Crystal & Symmetry & Theory & Result \\
\hline
tetragonal Cs$_{2}$ReI$_{5}$Br & I4mm, no. 107 & r2SCAN+rVV10 & mean electron mass 1.50 electron masses \\
Cu4GeS4 & P21/c & DFT-r2SCAN & electron mass (at 5° from [10−1]) 0.16 m_e; electron mass (along b) 0.20 m_e; electron mass (at 4° from [101]) 0.21 m_e \\
monoclinic Ta$_{2}$V$_{2}$Mo$_{3}$ & C2/m, no. 12 & DFT-r2SCAN & nearest neighbours (V–Mo) 2.67 Å; nearest neighbours (Ta–Mo) 2.71 Å \\
monoclinic Sc$_{2}$Rh$_{3}$Ga$_{2}$ & C2/m, no. 12 & DFT-r2SCAN & resistivity times mean free path along worst axis 22.1 ×10⁻¹⁶ Ω m² \\